First-principles data

Formula & Space group & Theory & Result \\
\hline
ZrNbCGa & P$\bar{3}$m1, No. 164 & SG4 & theoretical E$_{gap}$ 0.00 eV \\
lanthanum oxytelluride & P$\bar{3}$m1, No. 164 & PBEsol & formation energy from the elements -2.95 eV atom⁻¹ \\